Calculated properties

r2SCAN on HSE06 geometries predicts that a Ca dopant on an Al site adjacent to a Zn dopant on an Al site in aluminium nitride (AlN) (charge 0, spin 1, about C1 symmetry, nucleus: Al with 4 N at 1.86 to 1.90 Å, 1.9 Å from the atom with the most spin, the higher in isotropic coupling's size of 2 such) has an aluminum-27 nuclear quadrupole coupling eQV_zz/h of 5.33 MHz and a local spin population from Voronoi analysis of -0.006 electrons.
r2SCAN on HSE06 geometries predicts that a Cl dopant on an O site adjacent to a La dopant on an Al site in corundum (aluminum(III) oxide) (charge 0, spin 1/2, about C1 symmetry, nucleus: Al with 6 O at 1.80 to 2.03 Å, 4.9 Å from the atom with the most spin) (remark: this charge is never the stable one) has an aluminum-27 nuclear quadrupole coupling eQV_zz/h of -5.75 MHz and a local spin population from Voronoi analysis of 0.008 electrons.